## decomposition of adsorbed Rh(Me-amd)(CO)₂ into Rh(CH₃NC(CH₃)NCH₂)(CO)₂* plus H* on rhodium ((111) facet) preloaded with 5.1 C₂H₅ per square nanometre, 1.57 nm² cell, Me-amd: N,N'-dimethylacetamidinate
optB88-vdW//rev-vdW-DF2 results
remark: the same calculation in rev-vdW-DF2 missed its lab check on clean surfaces' barriers
energy of the transition state less that on the clean surface, both relative to the gas: 2.44 eV

## (2×1) Si(100) with Cl on every dimer atom, one each, etch step (*Si)SiCl3 + Br(g) → *Si• + SiBrCl3(g) (Br• breaking the last Si-Si back bond; once the site has reacted with 2 Cl2), 1.18 nm² supercell
rev-vdW-DF2//r2SCAN+rVV10 results
remark: not checked against measurements; includes the strain of a crowded layer; without the halogen atom's spin-orbit coupling
adsorption energy before reaction (negative if bound): -0.36 eV
reaction energy (from the separated reactants to the separated products): -3.64 eV

## β-Ga₂O₃, beryllium–zirconium defect pair (Be_Ga–Zr_Ga), charge +1, spin 1/2, on the Ga site with 4 O at a mean 1.84 Å and the Ga site with 6 O at a mean 2.00 Å, about C1 symmetry, nucleus: Ga with 4 O at 1.83 to 1.88 Å, 3.35 Å from the atom with the most spin
DD-PBE0 on HSE06 geometries results
remark: the isotropic part lacks core polarization
isotropic ⁶⁹Ga hyperfine coupling a: -3.02 MHz
axial ⁶⁹Ga hyperfine coupling b (A∥ = a + 2b): 0.42 MHz

## clean Al(111), Cl atom (bonded to Si; one of 4 alike) of intact adsorbed Si2Cl6, adsorbed at an areal density of 0.91/nm²
PBEsol ΔSCF on r2SCAN+rVV10 geometries results
remark: not checked against measurements; partly dissociated, with a bond stretched by over 18%; at best metastable, as a reacted form is lower; a charge-transfer final state, so the main line may lie higher
core-level Cl 2p3/2 binding-energy shift (relative to Cl bonded to Si in gaseous Si2Cl6, after adding the adsorbate-free surface's work function): -2.43 eV

## uncovered (110) surface of TiO₂ with the rutile structure, ordered monolayer of the amine C12H27N (R-NH2 → RNH2*, R = dodecyl), 5.23 × 10¹⁴ molecules/cm², 2 per cell
r2SCAN+rVV10 on rev-vdW-DF2 geometries results
remark: not checked against measurements; sensitive to the slab's thickness; not every molecule is bonded to the surface
reaction energy per molecule (from the uncoated surface and the gas, negative if favourable): -1.97 eV

## Si-Si bond of the silicon cluster model SiH₃-SiH₃ undergoing oxidation by HO₂⁻ in aqueous solution, alternative path (not the lowest found) via multi-step oxidation, 6 extra explicit waters, 1 M etchant
r2SCAN-D4/SMD//B3LYP-D4 results
remark: this method missed its lab check
Gibbs energy barrier at 25 °C (largest rise from the reactants or any minimum reached first): 39.3 kJ/mol

## amorphous In-Zn mixed oxide with a molar In-to-Zn ratio of 1:2, O atom (bonded to 5 Zn; 2.59 Å from the defect) at interstitial H (charge -1; as H on metal; nearest metals Zn at 1.6 Å, In at 1.8 Å, Zn at 2.4 Å, Zn at 2.9 Å and Zn at 3.1 Å)
HSE06 on r2SCAN geometries results
remark: such values missed their lab check; a learned potential made the glass; usually not the lowest form at this charge
quadrupole coupling C_Q of ¹⁷O: 3.27 MHz

## adsorbed Hf(NH₃)Cl₃ on Hf/N-terminated HfN(100)
rev-vdW-DF2 results
net Bader charge on the adsorbate: -0.55 e
work function change on adsorption (one adsorbate per 1.03 nm²): -0.23 eV
highest harmonic wavenumber of the adsorbate: 3431 cm-1

## LaAlO₃ (amorphous), reaction Al-O + HF → Al-F + H-O of one molecule with one Al-O bond, one scissile bond of 1.76 Å chosen for a low-energy product, 4 O around the attacked Al, 2 Al and 1 La around the leaving O at 95° and 121° to the scissile bond
r2SCAN+rVV10 results
remark: this method missed its lab check on reaction energies; a learned potential made the glass; other bonds change too; the search is unsure in glasses with a metal; the molecule falls apart with no barrier; the attacked bond doesn't fully break
free energy of reaction (each gas at 1 bar, 25 °C): -1.65 eV
free energy of reaction (each gas at 1 bar, 400 °C): -1.07 eV
free energy of reaction (each gas at 1 bar, 900 °C): -0.31 eV

## Zn-Ti co-doped wurtzite GaN with 16.7% Zn and 16.7% Ti on the cation sites, (0001) film, in-plane biaxial strain -2%, a single quasi-random Ga₃₂Zn₈Ti₈N₄₈ configuration, best (lowest) unconstrained path found for reversing P in 48 f.u.
r2SCAN+rVV10 results
remark: not checked against measurements
switching barrier: 108.8 meV per formula unit

## β-Si₃N₄(0001) with 6.0 NH₂/nm² and 6.0 NH/nm², band of the N-H stretch of NH bonded to Hf and N (one mode per cell) at the reacting site after the step N-HfCl3* + N2H4 → N-HfCl2(NHNH2)* + HCl (earlier: HfCl4 binds at N-H and loses Cl as HCl), 1.5 nm² surface cell
PBEsol results
remark: the product may have lower forms
mean length of the stretching bonds: 1.025 Å

## amorphous Ga-Zn mixed oxide with a molar Ga-to-Zn ratio of 1:2, O atom (bonded to 1 Ga and 3 Zn at 1.90 to 2.23 Å), melt-quench model no. 6, without defects
LAK on r2SCAN geometries results
remark: such values missed their lab check; a learned potential made the glass
quadrupole coupling C_Q of ¹⁷O: -2.18 MHz